Calculated properties

formula	case	method	remark	Δ$_{r}$H(298 K) [eV]
the reaction RuCl4(g) + 4/3 SiH3CH3(g) → Ru(s) + 4/3 SiCl3CH3(g) + 2 H2(g)	-	CCSD(T) with measured sublimation enthalpies	-	-6.43
reaction Ru(CO)$_{5}$(g) + 6 Al(C$_{2}$H$_{5}$)$_{3}$(g) → RuAl$_{6}$(s) + 9 C$_{2}$H$_{4}$(g) + 9 C$_{2}$H$_{6}$(g) + 5 CO(g)	-	ωB97M(2) with measured sublimation enthalpies and rev-vdW-DF2's formation energy of the solid	the same calculation in ωB97M-V missed its lab check	1.64
reaction Ti(CH3)2Cp2(g) + 4 SiH3Cl(g) → TiSi2(s) + 2 SiCl2(g) + 6 C2H4(g) + 2 H2(g)	-	CCSD(T) with measured sublimation enthalpies and rev-vdW-DF2's formation energy of the solid	-	3.44
reaction Ni(tmeda)Cl2(g) + 5/2 SiH3CH3(g) → NiSi2(s) + tmeda(g) + 1/2 SiCl4(g) + 5/2 H2(g) + 5/2 CH4(g)	tmeda: tetramethylethylenediamine	CCSD(T) with measured sublimation enthalpies and rev-vdW-DF2's formation energy of the solid	-	-2.19
reaction 3 Mo(PF3)6(g) + SiH3CH3(g) → Mo3Si(s) + 18 PF3(g) + H2(g) + CH4(g)	-	ωB97M(2) with measured sublimation enthalpies and rev-vdW-DF2's formation energy of the solid	the same calculation in ωB97M-V missed its lab check	7.41
balanced reaction MoO$_{2}$Br$_{2}$(g) + 3 CH$_{3}$CH(CH$_{3}$)OH(g) ⟶ Mo(s) + 2 H$_{2}$O(g) + 2 HBr(g) + 3 CH$_{3}$C(CH$_{3}$)O(g)	-	ωB97M(2) with measured sublimation enthalpies	the same calculation in ωB97M-V missed its lab check	1.83
the reaction Al(CH3)3(g) + 1/3 [CuI]3(g) → Cu(s) + Al(CH3)2I(g) + CH3(g)	-	ωB97M(2) with measured sublimation enthalpies	the same calculation in ωB97M-V missed its lab check	1.17
reaction 1/2 [RhCl(PF3)2]2(g) + 1/6 SiH4(g) → Rh(s) + 2 PF3(g) + 1/6 SiCl2(g) + 2/3 HCl(g)	-	CCSD(T) with measured sublimation enthalpies	-	0.92
reaction TiF4(g) + 5/2 [AlI3]2(g) + 13/2 H2(g) → Al3Ti(s) + 2 AlF2I(g) + 13 HI(g)	-	CCSD(T) with measured sublimation enthalpies and rev-vdW-DF2's formation energy of the solid	-	13.22
reaction CoCp(CO)2(g) + Si2H6(g) → CoSi2(s) + 5/2 C2H2(g) + 2 CO(g) + 3 H2(g)	-	ωB97M-V with measured sublimation enthalpies and rev-vdW-DF2's formation energy of the solid	this method missed its lab check	2.74
reaction Ir(C2H4)2Cp(g) + 5/2 HCHO(g) → Ir(s) + 9/2 C2H4(g) + 5/2 CO(g)	-	ωB97M(2) with measured sublimation enthalpies	the same calculation in ωB97M-V missed its lab check	0.86
MoF$_{5}$(g) + 13/2 SiHCl$_{3}$(g) → MoSi$_{2}$(s) + 13/4 SiCl$_{4}$(g) + 5/4 SiF$_{4}$(g) + 13/2 HCl(g)	-	ωB97M-V with measured sublimation enthalpies and rev-vdW-DF2's formation energy of the solid	this method missed its lab check	-3.61
the reaction RuCp2(g) + 1/2 Si2H6(g) → RuSi(s) + 2 CpH(g) + 1/2 H2(g)	-	CCSD(T) with measured sublimation enthalpies and rev-vdW-DF2's formation energy of the solid	-	-1.07
reaction IrCl(CO)3(g) + SiHCl3(g) + 3/2 H2(g) → IrSi(s) + 3 CO(g) + 4 HCl(g)	-	CCSD(T) with measured sublimation enthalpies and rev-vdW-DF2's formation energy of the solid	-	2.07
reaction 2 Ru(dmbd)(CO)3(g) + 3 SiH3N(CH3)2(g) → Ru2Si3(s) + 3 CH3NCH2(g) + 6 C2H2(g) + 6 CO(g) + 10 H2(g)	dmbd: 2,3-dimethylbutadiene	ωB97M(2) with measured sublimation enthalpies and rev-vdW-DF2's formation energy of the solid	the same calculation in ωB97M-V missed its lab check	19.01
reaction 3 Ir(C2H4)2Cp(g) + 5/2 Si2H6(g) → Ir3Si5(s) + 3 CpH(g) + 6 C2H4(g) + 6 H2(g)	-	ωB97M-V with measured sublimation enthalpies and rev-vdW-DF2's formation energy of the solid	this method missed its lab check	-5.85
the reaction Co(acac)2(g) + SiHCl3(g) → CoSi(s) + 2/3 CH2CCHCCH(g) + 4/3 C2H4(g) + 4 CO(g) + 2 H2(g) + 3 HCl(g)	acac: acetylacetonate	ωB97M-V with measured sublimation enthalpies and rev-vdW-DF2's formation energy of the solid	this method missed its lab check	8.33
net deposition reaction WBr₅ (g) + 9⁄4 Si₂H₆ (g) -> WSi₂ (s) + 5⁄2 SiBr₂ (g) + 27⁄4 H₂ (g)	-	ωB97M(2) with measured sublimation enthalpies and rev-vdW-DF2's formation energy of the solid	the same calculation in ωB97M-V missed its lab check	-1.24
reaction IrH(PF3)4(g) + 5/2 [Al(N(CH3)2)3]2(g) → IrAl(s) + 4 AlF3(g) + 15 CH3NCH2(g) + 2 H2(g) + 4 PH3(g)	-	ωB97M(2) with measured sublimation enthalpies and rev-vdW-DF2's formation energy of the solid	the same calculation in ωB97M-V missed its lab check	17.79
reaction Nb(N(CH3)2)5(g) + 2 SiH4(g) → NbSi2(s) + 5 HCN(g) + 13/2 H2(g) + 5 CH4(g)	-	CCSD(T) with measured sublimation enthalpies and rev-vdW-DF2's formation energy of the solid	-	2.00
the reaction TaCl5(g) + 9/2 SiH4(g) → TaSi2(s) + 5/2 SiCl2(g) + 9 H2(g)	-	ωB97M-V with measured sublimation enthalpies and rev-vdW-DF2's formation energy of the solid	this method missed its lab check	1.14
reaction 3 Rh(Me-amd)(CO)2(g) + 4 SiH4(g) → Rh3Si4(s) + 3 CH3NCCH2(g) + 3 HCN(g) + 6 CO(g) + 25/2 H2(g)	Me-amd: N,N'-dimethylacetamidinate	CCSD(T) with measured sublimation enthalpies and rev-vdW-DF2's formation energy of the solid	-	4.01